Simulation summary

With r2SCAN, we obtain for rhombohedral Ti5C3O2 [No. 166] an energy of formation of -1.75 eV/atom. When CaWO4 (I41/a) is measured, the formation enthalpy is -1645.2 kJ/mol (single crystal, 298 K). Calculations on scheelite-type calcium tungsten oxide with SCAN yield an energy of formation of -2.88 eV/atom. With r2SCAN, we obtain for cubic ScCoRuSi [No. 216] an energy of formation of -0.63 eV/atom. With r²SCAN+rVV10, we obtain for trigonal Pd2ScTe4 [No. 164] an energy of formation of -0.66 eV/atom. With HSEsol, we obtain for monoclinic Ag16Cd7PtSi8Se24S8 [No. 8] an energy of formation of -0.45 eV/atom. Calculations on MgZnMnO4 [P4122] with r²SCAN+U yield an energy of formation of -2.24 eV/atom. Experimentally, NiWO4 (P2/c) has a formation enthalpy of -1128.4 kJ/mol, or -1.9492 eV/atom (298 K). With r2SCAN, we obtain for NiWO4 [P2/c] an energy of formation of -1.99 eV/atom. With r2SCAN, we obtain for orthorhombic BaZrP2 [No. 59] an energy of formation of -1.36 eV/atom. With r2SCAN, we obtain for tetragonal AcNbO4 [No. 88] an energy of formation of -3.43 eV/atom. Calculations on monoclinic BaYAgSeS2 [No. 11] with r2SCAN yield an energy of formation of -1.89 eV/atom. With r²SCAN+rVV10, we obtain for monoclinic NiCrP2S6 [No. 4] an energy of formation of -0.50 eV/atom. Calculations on cubic SnV2O7 [No. 205] with r²SCAN+U yield an energy of formation of -2.20 eV/atom.